compound; space group; case; theory; magnetic moment [μB per atom]
Y3MnAl3Ga2; P-62m, #189; -; MS2; 0.32
Pu2O2S; P-3m1, #164; +1.6% uniaxial strain along [0001]; optPBE-vdW; 2.00